First-principles data

With DFT (PBEsol), we obtain for the (11-20) face of hexagonal In2SrP2 (P6_3/mmc) (thickness t = 4.1 Å) a mean nearest-neighbour (NN) spacing of 2.572 Å, a film thickness t from the outermost nuclear positions of 2.090 Å and a shortest interatomic distance of 2.484 Å.
Calculations on trigonal VSiC2 (P3m1) with MACE-MPA-0 (machine-learned potential) yield a bulk modulus B of 181 GPa.
Calculations on the (1 0 0) face of tetragonal Cd3STe2 (I-4m2) (thickness t = 9.1 Å) with HSE06@PBE yield a theoretical E_g of 1.82 eV.
With DFT (PBE), we obtain for the (1 0 0) face of tetragonal ordered ZnS0.8Te0.2 (I-4m2) (thickness t = 4.0 Å) a surface energy σ of 0.26 J/m2.
Calculations on the (010) surface of HfTa3 (Cmmm) (9.5 Å film) with PET-OMAD-S (machine-learned potential) yield a surface energy σ of 2.11 J/m2.
With PET-OMAD-S (machine-learned potential), we obtain for orthorhombic Ga2Al3YN6 (Pmm2) a ΔE_f of -0.91 eV atom⁻¹.
Experimentally, bulk SiSe2 (phase not stated) has a band gap of 2.4 eV. Calculations on the (1 1 0) face of tetragonal SiSe2 (I-42d) (thickness t = 6.0 Å) with PBE0@PBE yield a theoretical E_g of 3.50 eV.
With PET-OMAD-S (machine-learned potential), we obtain for orthorhombic Ru2WZr3Si3 (Amm2) a minimum optical phonon frequency ω_min at the Γ point (imaginary modes negative) of 122.6 cm-1.